{"compound": "N", "space_group": "Immm", "system": "at 4.5 GPa", "method": "r2SCAN+D3(BJ)", "change in volume [%]": -28.67}
{"compound": "Nb6GePt", "space_group": "Pm-3, no. 200", "method": "SG4", "remark": "doubtful: the average over energy may be far from the value at the Fermi level itself, and can even change the other way", "density of states within about 0.2 eV of the Fermi level [states/eV per atom]": 1.491}